Computed values

At the r2SCAN-L level, Fe8Co4SnGe3 (#215) shows a net magnetic moment μ of 1.33 μB per atom.
According to r2SCAN+D4, kyanite (Al2SiO5) has a calculated Eg (direct) of 6.751 eV. When it is measured, the band gap is 9.4 eV (kyanite, 300 K, normal-incidence specular reflectance).
At the HLE17 level, Cs3Rb2CuSbAs (#160) shows a direction-averaged hole mass mh (harmonic mean) of 1.476 mₑ.
According to vdW-DF3-opt1, PtTe (#194) has a DOS within ~0.2 eV of EF of 0.566 states/eV per atom and a mean Fermi velocity ⟨vF⟩ of 6.571 10⁵ m/s.
According to DFT (PBEsol), LiCu8 (I4/mmm) has a cell volume per atom of 11.3 A^3/atom.
At the TM level, LiAgB2S4 (#82) (remark: doubtful: it includes the strain energy of another functional's geometry) shows an enthalpy of formation of -0.56 eV atom⁻¹.
At the DFT (r2SCAN) level, HfZr3Se12 (Cm) (-3% uniaxial strain along [010]) shows a direction-averaged hole mass mh (harmonic mean) of 0.451 mₑ.
At the DFT (r2SCAN) level, Cs3NbO4 (Imm2) (-1.5% biaxial strain in the (001) plane) shows an average electron effective mass of 0.55 mₑ.
At the MGGAC level, AuNCO (#6) shows an average electron effective mass of 0.51 mₑ.
According to PET-OMat-S (machine-learned potential), ZrHf2N (#129) has a lowest zone-center optical phonon frequency (negative if imaginary) of 62.81 cm^-1.
According to DFT (r2SCAN), Fe2CoCuB4 (#44) (-2.4% strain along [100], no Poisson relaxation) has a calculated band-gap energy of 0.00 eV.
According to hybrid DFT (HSE06), Ir7Zn (#225) has a lowest zone-center optical phonon frequency (negative if imaginary) of 98.54 cm^-1.
At the DFT (r2SCAN) level, Nb2PdTe4 (#12) shows a lowest zone-center optical phonon frequency (negative if imaginary) of 48.16 cm^-1.
At the v2-sregTM level, Ga5NAs3Sb (R3m) shows a DOS within ~0.2 eV of EF of 0.081 states/eV per atom.
At the DFT (r2SCAN) level, Zn2In3AlO8 (#166) shows a density of 6.257 g/cm3, an average distance from each atom to its closest neighbor of 2.005 Å, a lattice parameter a of 6.210 Å, a lattice parameter c of 15.02 Å and an avg. NN distance at the In site (6 neighbors) of 2.163 Å.
At the hybrid DFT (HSE06) level, In6TaVO8 (#25) ((001) in-plane biaxial strain of +1.6%, no out-of-plane cell relaxation) shows a calculated band-gap energy of 2.09 eV.
At the DFT (r2SCAN) level, NiTi (#147) (applied [0001]–[1-100] shear of +1.12%) shows an average distance from each atom to its closest neighbor of 2.464 Å, a shortest Ti–neighbor distance in the first coordination shell of 2.387 Å and a maximum first-shell bond length around titanium of 3.228 Å.
According to hybrid DFT (HSE06), La2NiZrO6 (R-3) (remark: not the ground state) has a density of 6.681 g/cm3, an average distance from each atom to its closest neighbor of 2.131 Å, a lattice parameter a of 5.743 Å, a lattice parameter c of 13.67 Å and an avg. NN distance at the Zr site (6 neighbors) of 2.072 Å.
According to hybrid DFT (HSE06), Sr2Ni3O8 (#12) has a calculated Eg (direct) of 2.541 eV.
At the vdW-DF-cx level, Y3ZnGa2 (#139) (+1.5% (001) biaxial strain) shows a DOS within ~0.4 eV of EF of 0.618 states/eV per atom.
According to hybrid DFT (HSE06), Sc2InO (R-3m) has an enthalpy of formation of -1.74 eV atom⁻¹.
At the HISS level, Au2CuIn (#119) (remark: doubtful: it includes the strain energy of another functional's geometry) shows a ΔE relative to Pmmn of -5.68 meV atom⁻¹.
At the PET-OMat-S (machine-learned potential) level, W2Rh2CoAl5 (#1) (atomic ordering with Cm symmetry) shows a ΔE relative to the C2/m configuration of 4.523 meV atom⁻¹.
According to MS0, Nb3MoRu2 (#123) (remark: doubtful: the k-mesh, or the interpolation on it, may be too coarse) has a DOS within ~0.2 eV of EF of 0.703 states/eV per atom.
According to DFT (PBEsol), YSc3In2N6 (#38) has an average electron effective mass of 0.38 mₑ.
According to DFT (PBEsol), Hf3MoCo2Ge3 (#38) has a lowest zone-center optical phonon frequency (negative if imaginary) of 79.92 cm^-1.
According to PET-OMAD-S (machine-learned potential), HfZrTa2NbC5 (#44) (+1.5% (001) biaxial strain) has a strain energy of 8.092 meV atom⁻¹ and an average in-plane normal stress (+ tensile, − compressive) of 7.445 GPa.
According to N12, PbGeAs2 (#43) (remark: doubtful: it relaxed to a cell whose proportions differ from the given one's by over 8%) has an enthalpy of formation of 0.07 eV atom⁻¹.
At the B3PW91 level, Zn6S5Se (#157) shows a calculated Eg (direct) of 3.562 eV.
According to DFT (PBEsol), PbSi4O9 (#5) has an isotropic shear modulus μ (Hill approximation) of 72.56 GPa, an E_VRH of 186.1 GPa, a ν (Hill average) of 0.282, a polycrystalline longitudinal elastic wave velocity vl of 6.956 km s⁻¹ and a polycrystalline transverse sound velocity of 3.833 km s⁻¹.
According to vdW-DF, LiSc2CSn (P4/mmm) (remark: doubtful: it includes the strain energy of another functional's geometry) has an enthalpy of formation of -0.55 eV atom⁻¹.
At the r2SCAN+rVV10 level, RhPdP (#129) shows a DOS within ~0.2 eV of EF of 0.161 states/eV per atom.